Computed values

When the close-packed A-step edge (square microfacet) on the (111) face of Co [Fm-3m, cubic] (non-reconstructed (112) vicinal slab, 1 ML step height, 5.7 Å terrace width) is calculated with LDA on rescaled PBEsol geometries (remark: such dipoles came out smaller than the few measured ones), the step dipole per period along the edge (positive values lower the work function) is 0.189 D.